ZrNb5Ru6 (P2/m), 99Ru Mössbauer spectrum by r2SCAN => average isomer shift relative to Ru metal 0.01 mm/s
Ru₁₈Ni₂Ti₉B₈ (#127), 99Ru Mössbauer spectrum by r2SCAN => average isomer shift relative to Ru metal -0.12 mm/s